DFT results

Formula & Case & Method & Remark & C_Q (e²qQ/h) of ¹⁷O [MHz] & EFG asymmetry parameter η \\
\hline
low-density amorphous structure of InGaZnO4 at 5.53 grams per cubic centimetre & O atom (bonded to 3 In and 1 Ga; 3.61 Å from the defect) at an O vacancy holding one H (charge -1; as H on metal; the missing O was bonded to 4 In; nearest metals In at 1.9 Å, In at 2.0 Å, In at 2.5 Å, In at 2.7 Å and Ga at 3.6 Å) & DFT (r2SCAN) & such values missed their lab check; a learned potential made the glass; metals trap two of the electrons, and in HSE06 such forms are almost never as stable as charge +1; includes a lasting rearrangement of the glass & 2.96 & 0.26 \\